Computed values

compound & space group & functional & remark & result \\
\hline
wurtzite AlAs & P6$_3$mc & r2SCAN meta-GGA & signs depend on the cell's orientation & electrons' part of the Pockels coefficient (r33) -1.59 pm/V; electrons' part of the Pockels coefficient (r51) 0.69 pm/V; electrons' part of the Pockels coefficient (r13) 0.71 pm/V \\
LiN$_3$Si$_2$ & Cmc2$_1$ & r2SCAN meta-GGA & signs depend on the cell's orientation & electrons' part of the Pockels coefficient (r33) 0.10 pm/V; electrons' part of the Pockels coefficient (r42) -0.16 pm/V \\
AlCNSi & P3m1 & r2SCAN meta-GGA & signs depend on the cell's orientation & electrons' part of the Pockels coefficient (r33) -0.16 pm/V \\
zinc-blende GeSi & - & r2SCAN meta-GGA & signs depend on the cell's orientation & electrons' part of the Pockels coefficient (r41) 0.14 pm/V \\
YAl3N4 & Cm & r2SCAN meta-GGA & signs depend on the cell's orientation & electrons' part of the Pockels coefficient (r33) -0.03 pm/V; electrons' part of the Pockels coefficient (r11) -0.01 pm/V \\
AgAlSe$_2$ & P$\bar{4}$m2 & r²SCAN and r²SCAN+rVV10 & signs depend on the cell's orientation & electrons' part of the Pockels coefficient (r51) 0.06 pm/V; electrons' part of the Pockels coefficient (r13) 0.07 pm/V \\
AlO$_4$P & I$\bar{4}$ & r2SCAN meta-GGA & signs depend on the cell's orientation & electrons' part of the Pockels coefficient (r13) -0.11 pm/V; electrons' part of the Pockels coefficient (r51) -0.11 pm/V \\
Na$_2$O$_3$Si & Cmc2$_1$ & r2SCAN meta-GGA & signs depend on the cell's orientation & electrons' part of the Pockels coefficient (r33) 0.12 pm/V \\
melilite-type Be$_2$Ho$_2$O$_7$Si & - & r2SCAN meta-GGA & signs depend on the cell's orientation & electrons' part of the Pockels coefficient (r41) -0.10 pm/V; electrons' part of the Pockels coefficient (r63) -0.10 pm/V \\
BaSi6N8 & Imm2 & r2SCAN meta-GGA & signs depend on the cell's orientation & electrons' part of the Pockels coefficient (r13) -0.16 pm/V \\
Be$_5$Se$_2$Te$_3$ & I$\bar{4}$m2 & r2SCAN meta-GGA & signs depend on the cell's orientation & electrons' part of the Pockels coefficient (r51) 0.55 pm/V; electrons' part of the Pockels coefficient (r13) 0.54 pm/V \\
c-BN & - & r2SCAN meta-GGA & signs depend on the cell's orientation & electrons' part of the Pockels coefficient (r41) -0.50 pm/V \\